First-principles data

BaCaBO₃F in P-6, hexagonal; r2SCAN0; calculated minimum direct energy gap: 6.040 eV